We ran r2SCAN meta-GGA on Sc5Co2(100) [C2/c, no. 15] (no spin) and found that its vacuum work function is 2.81 eV.
When Sc3In5O12 [Ia-3d, no. 230] is calculated with r2SCAN meta-GGA, the volume per atom is 12.7 Å3/atom.